First-principles data

r2SCAN+rVV10 gives the band of the symmetric C-H stretch of CH3 bonded to C (one mode per cell) at the reacting site after the step Si-H* + Si(nPr)(OMe)3 → Si-Si(nPr)(OMe)2* + MeOH on dimerized Si(100) slab (2×1 reconstruction, one terminal H per dimer atom) (slab model with a cell area of 1.2 nm²) (remark: the product may have lower forms) an average bond length for the stretching mode of 1.094 angstrom and a Cartesian interatomic force constant along the bond of 29.6 eV/Å².
rev-vdW-DF2 gives the band of the symmetric C-H stretch of CH3 bonded to N (3 modes per cell) at the reacting site after the step O-H* + Hf(NEtMe)4 → O-Hf(NEtMe)3* + HNEtMe on OH-terminated amorphous SiO2 (4.1 OH nm⁻²) (slab model with a cell area of 1.5 nm²) (remark: one small patch, and a learned potential made the glass; the product may have lower forms) an average bond length for the stretching mode of 1.108 angstrom.